First-principles data

The N-H pair (N_B–H_i) in hexagonal boron nitride (at the measured lattice, charge -2, spin 1/2, about C1 symmetry, nucleus: B with 4 N at 1.48 to 1.51 Å, 1.5 Å from the atom with the most spin) was studied in HSE (remark: in a test radical the isotropic part was over 25% off the all-electron value), where its smallest-magnitude principal value of the ¹¹B hyperfine tensor equals -8.25 MHz, its middle ¹¹B hyperfine tensor eigenvalue (ordered by magnitude) equals -13.8 MHz, its principal ¹¹B hyperfine coupling constant with the largest absolute value equals -16.4 MHz and its part of the ¹¹B hyperfine constant a_iso due to core-electron spin polarization equals 0.69 MHz.